| crystal | space group | case | functional | result |
|---|---|---|---|---|
| trigonal Mg<sub>3</sub>NiPt<sub>2</sub>Sn<sub>3</sub> | P3m1, #156 | - | r2SCAN | ρ 8.06 g/cc; ΔE vs. competing phases 48 meV per atom; crystal binding energy relative to isolated atoms 3.97 eV atom⁻¹; density of states at the Fermi energy 0.39 per eV per atom |
| orthorhombic NaTl<sub>2</sub>VO<sub>4</sub> | Imm2, #44 | - | r2SCAN | ρ 5.66 g/cc; ΔE vs. competing phases 42 meV per atom; crystal binding energy relative to isolated atoms 4.52 eV atom⁻¹ |
| YAgS2 | I41md | - | r2SCAN | ρ 4.92 g/cc; ΔE vs. competing phases 21 meV per atom; crystal binding energy relative to isolated atoms 4.77 eV atom⁻¹ |
| B2 C2 Li1 Sc1 | No. 36 | - | r2SCAN | ρ 3.22 g/cc; ΔE vs. competing phases 86 meV per atom; crystal binding energy relative to isolated atoms 6.03 eV atom⁻¹; density of states at the Fermi energy 0.15 per eV per atom |
| monoclinic BiI<sub>2</sub>Cl | C2/m, #12 | - | r2SCAN+D4 | ρ 5.14 g/cc; ΔE vs. competing phases 27 meV per atom |
| rhombohedral Ca<sub>2</sub>NF | R-3m, #166 | - | r2SCAN+rVV10 | ρ 3.11 g/cc; ΔE vs. competing phases -79 meV per atom; crystal binding energy relative to isolated atoms 4.84 eV atom⁻¹ |
| orthorhombic RbBF<sub>4</sub> | Cmcm, #63 | - | r2SCAN+rVV10 | ρ 2.75 g/cc; crystal binding energy relative to isolated atoms 5.03 eV atom⁻¹ |
| hexagonal LiNiSn | P6<sub>3</sub>/mmc, #194 | - | PBEsol | ρ 6.86 g/cc; density of states at the Fermi energy 0.37 per eV per atom |
| trigonal Hg<sub>2</sub>W<sub>2</sub>TeSe<sub>3</sub> | P3m1, #156 | ISPIN = 1 | r2SCAN+rVV10 | ρ 10.13 g/cc; crystal binding energy relative to isolated atoms 3.94 eV atom⁻¹ |
| LiSrN | P42/mmc | - | rev-vdW-DF2 | ρ 3.35 g/cc; ΔE vs. competing phases -23 meV per atom |
| ThVB4 | Pbam | - | PBEsol | ρ 8.44 g/cc; density of states at the Fermi energy 0.30 per eV per atom |
| tetragonal K<sub>2</sub>Pt<sub>2</sub>B | I4cm, #108 | - | r2SCAN | ρ 5.24 g/cc; ΔE vs. competing phases -49 meV per atom; crystal binding energy relative to isolated atoms 4.22 eV atom⁻¹; density of states at the Fermi energy 0.29 per eV per atom |